With r2SCAN meta-GGA, we obtain for Mn replacing In in rock-salt indium arsenide (Fm-3m) (1 in 16) (remark: doubtful) a substitutional energy of -0.21 eV.
Calculations on Bi replacing Ge in orthorhombic SrMgGe (Pnma) (1 in 8) with optB86b-vdW (remark: doubtful: it includes the strain energy of another functional's geometry) yield a substitutional energy of 0.08 eV.
Calculations on Sb replacing Sn (next to 2 Si and 2 Sn) in triclinic SiSn (P1) (1 in 16) with optB88-vdW yield an average DOS within approximately ±0.4 eV of the Fermi level of 0.184 states/eV per atom.
Calculations on a (110) film of Zr3RhN (about 9 Å thick (on the ordered crystal's own axes), with Hf for the outermost Zr) with DFT (PBEsol) yield a work function φ of 3.46 eV.